DFT results

tetragonal UNa2F8 [I4/mmm, No. 139] was studied in LAK (remark: doubtful: it includes the strain energy of another functional's geometry), where its enthalpy of formation equals -3.46 eV/atom.
Within PET-OMat-S (machine-learned potential), eta2-CuAl [C2/m, No. 12] (+2.25% (001) biaxial strain, out-of-plane dimension fixed) is found to have an energy difference ΔE with respect to the unstrained lattice of 10.72 meV per atom and an average in-plane stress (tensile positive) of 5.138 GPa.
cubic AgSc5S8 [F-43m, No. 216] (-0.5% isotropic strain within the (111) plane) was studied in DFT-r2SCAN, where its calculated direct gap E_g,dir equals 1.684 eV.
Within DFT-r2SCAN, trigonal Bi4In2CuAu [P3m1, No. 156] (+1% isotropic strain within the (0001) plane) is found to have a N(E) within ~0.2 eV of E_F of 0.484 states/eV per atom, an energy difference ΔE with respect to the unstrained lattice of 1.034 meV per atom and an average in-plane stress (tensile positive) of 0.625 GPa.
orthorhombic AlCoRuTa [Pmmm, No. 47] (using the TaRuCoCu cell parameters) was studied in AM05, where its calculated band gap equals 0.00 eV.
Within SevenNet-l3i5 (machine-learned potential), HfTi2O6 [C2/m] (remark: without LO-TO splitting) is found to have an ω_max(Γ) of 783 cm^-1.
Within WC, SrHgF4 [Cmcm] (remark: doubtful: it includes the strain energy of another functional's geometry) is found to have an enthalpy of formation of -2.67 eV/atom.
Within DFT-PBEsol, Na2Ba2UO2S4 [P-1] (+3% biaxial strain in the (001) plane) is found to have a static dielectric constant of 12.8.